According to DFT (r2SCAN), a Zn atom (with a share of the trapped electrons; neighbours O at 1.88 Å; H at 1.64 Å; nearest metal In at 2.58 Å; 1.64 Å from the defect) at an O vacancy holding one H (charge -1; as H on metal; the missing O was bonded to 1 Ga and 2 Zn; nearest metals Zn at 1.8 Å, Zn at 2.5 Å, Ga at 2.7 Å, Zn at 3.4 Å and Ga at 3.8 Å) in a-InGaZnO₄ (low density, 5.53 g/cc) (remark: not checked against measurements; a learned potential made the glass; metals trap two of the electrons, and in HSE06 such forms are almost never as stable as charge +1; without the cell's charged background, about 0.2 eV higher per unit of positive charge; with the core hole its sign may differ) has a Zn 1s binding energy shift without final-state effects, relative to the Zn average in the defect-free film of 1.43 eV and an initial-state ΔBE(Zn 1s) vs. the same atom without the defect of 1.36 eV.